Computed values

vacuum-separated HfO2 (111) slab containing 5 cation planes and constructed from the non-centrosymmetric orthorhombic structure (space group Pca2_1), top and bottom surfaces each losing 1 O per 45 Å² cell and gaining 2 Cl per O lost, polar direction c by r2SCAN+rVV10 (remark: not checked against measurements; the k-mesh can miss a band edge) → EA (bulk band edge, positive polar face) 2.17 eV, E_vac − E_CBM(bulk) at the negative polar face 4.22 eV
free-standing Hf0.5Zr0.5O2 slab (parent phase: antipolar orthorhombic Pbca, orientation: (011), cation layers: 5), bare slab with cations ordered in alternating Hf and Zr planes, Miller indices for a 10.0 × 5.2 × 5.1 Å cell by r2SCAN+rVV10 (remark: not checked against measurements; it may have no barrier to the lower form; only metastable; the k-mesh can miss a band edge) → electron affinity from the bulk band edge for the surface with the higher vacuum level 2.64 eV, electron affinity from the bulk CBM at the surface with the lower vacuum level 2.07 eV
vacuum-separated ZrO2 (111) slab containing 5 cation planes and constructed from the non-centrosymmetric orthorhombic structure (space group Pca2_1), Ps along c, 1×2 surface mesh, O²⁻ added to and removed from the positive and negative faces respectively, 1 each per 92 Å² cell by one-shot HSE06 on r2SCAN+rVV10 orbitals and geometries (remark: not checked against measurements; the k-mesh can miss a band edge) → EA (bulk band edge, positive polar face) 2.52 eV, E_vac − E_CBM(bulk) at the negative polar face 2.23 eV